Calculated properties

Task: estimate the DFT (r2SCAN) result for monoclinic Sc2Ni2Be [C2/c].
Answer: imaginary part of the interband dielectric function at 3 eV 13 and imaginary part of the interband dielectric function at 5 eV 6.4

Q: What does DFT (r2SCAN) give for cubic Ba2ZnTeO6 [Fm-3m]?
A: The max. NQR freq. (O) is 2.42 MHz.